According to B3LYP-D4/C-PCM with 12 explicit outer waters, the monocation [Ag(H₂O)₅]⁺ in water solution (trigonal bipyramidal, singlet) has an average Ag–O distance to the coordinated water molecules of 2.504 Å, a no. of H-bonds donated to outer H₂O of 10 and a number of hydrogen bonds accepted from outer-sphere water molecules of 5.